DFT results

formula  space group  case  method  remark  result
θ-aluminum(III) oxide  #12  Al vacancy, 4-fold O-coordinated Al site, mean distance 1.77 Å, total magnetic moment 2 μB for q = -1 and 1 μB for q = -2, metastable configuration for q = -2  r2SCAN  this method missed its lab check  trap level E$_t$ − E$_v$ (2-/-) 1.52 eV; trap depth E$_c$ − E$_t$ (2-/-) 4.05 eV
ordered Hf$_{0.5}$Zr$_{0.5}$O$_2$  #7  complex formed by La incorporated on the Hf sublattice and Ti incorporated on the Hf sublattice, ordered phase of the alloy, minimum-energy defect configuration at each q  r2SCAN  the pair may not be bound; not checked against measurements  trap level E$_t$ − E$_v$ (2-/-) 3.56 eV; pressure derivative of the (-1/-2) level position above the valence-band maximum 19 meV/GPa; pressure coefficient of the (-1/-2) transition level relative to the conduction band, as depth below the CBM -6 meV/GPa
alpha-quartz silicon(IV) oxide  -  complex formed by Hf incorporated on the Si sublattice and interstitial O, most stable configuration of each charge state  DD-r2SCAN  not checked against measurements  trap level E$_t$ − E$_v$ (-/0) 5.15 eV; pressure derivative of the (0/-1) level position above the valence-band maximum 10 meV/GPa; pressure coefficient of the (0/-1) transition level relative to the conduction band, as depth below the CBM 119 meV/GPa
hexagonal gallium mononitride  -  complex formed by P incorporated on the N sublattice and a N vacancy, net magnetization 0 μB (q = +1), 1 μB (q = 0), metastable geometry for q = +1  r2SCAN  this method missed its lab check  trap level E$_t$ − E$_v$ (0/+) 2.05 eV; trap depth E$_c$ − E$_t$ (0/+) 0.32 eV
Ti on the W sublattice in 2D Janus WSSe (2H, free-standing monolayer)  -  -  dielectric-dependent range-separated hybrid r2SCAN  depends on the cell's size; such values missed their lab check  trap level E$_t$ − E$_v$ (0/+) 0.24 eV; trap depth E$_c$ − E$_t$ (0/+) 2.52 eV; (+1/0) charge transition level relative to the vacuum level -5.87 eV
Zn_Se point defect in suspended monolayer 2H-WSe$_2$  -  -  dielectric-dependent range-separated hybrid r2SCAN  such values missed their lab check  trap level E$_t$ − E$_v$ (2-/-) 2.73 eV; trap depth E$_c$ − E$_t$ (2-/-) -0.15 eV; (-1/-2) charge transition level relative to the vacuum level -3.04 eV
ordered Mg$_{0.5}$Zn$_{0.5}$Se  #115  interstitial W atom, ordered alloy  r2SCAN+rVV10 with HSE06 band edges  a lower state may be missing; spin-orbit coupling matters here, and is left out; less sure for a partly filled d or f shell; the host's gap may be too narrow  trap level E$_t$ − E$_v$ (+/2+) 1.72 eV; trap depth E$_c$ − E$_t$ (+/2+) 1.22 eV
wurtzite zinc monoxide  #186  complex formed by Na incorporated on the Zn sublattice and an O vacancy, M$_{tot}$ = 1 μ_B at q = 0, M$_{tot}$ = 0 μ_B at q = -1  HISS  one charge is never the lowest (negative U); this method missed its lab check  trap level E$_t$ − E$_v$ (-/0) 2.65 eV; trap depth E$_c$ − E$_t$ (-/0) 0.82 eV
zinc-blende ZnS  -  Co incorporated on the Zn sublattice, most stable configuration of each charge state  HSE06  not checked against measurements  trap level E$_t$ − E$_v$ (-/0) 3.06 eV; pressure derivative of the (0/-1) level position above the valence-band maximum -16 meV/GPa; pressure coefficient of the (0/-1) transition level relative to the conduction band, as depth below the CBM 79 meV/GPa
zinc-blende GaP  F-43m  Mo on Ga's site, net spin 2 μB at charge +1 and 1 μB at charge 0  DD-r2SCAN  -  trap level E$_t$ − E$_v$ (0/+) 1.02 eV; trap depth E$_c$ − E$_t$ (0/+) 1.34 eV
2H-molybdenum(IV) selenide  #194  Sr incorporated on the Mo sublattice  HSE06  not converged with the cell's size  trap level E$_t$ − E$_v$ (-/0) 0.09 eV; trap depth E$_c$ − E$_t$ (-/0) 1.33 eV; trap level E$_t$ − E$_v$ (2-/-) 0.99 eV; trap depth E$_c$ − E$_t$ (2-/-) 0.42 eV
4H-carborundum  -  complex formed by C on the Si site and C on the Si site, most stable configuration of each charge state  r2SCAN  one charge would lose its carrier to a band; not checked against measurements  trap level E$_t$ − E$_v$ (+/2+) -0.29 eV; pressure derivative of the (+2/+1) level position above the valence-band maximum -4 meV/GPa; pressure coefficient of the (+2/+1) transition level relative to the conduction band, as depth below the CBM 6 meV/GPa